Calculations on the (11-20) surface of SnPbSSe (P3m1) (8.1 Å film) with PBEsol (remark: doubtful: the cells may differ in a second way, such as a distortion that only some of them made, so their differences needn't come from the stated change) yield a computed energy gap of 0.61 eV.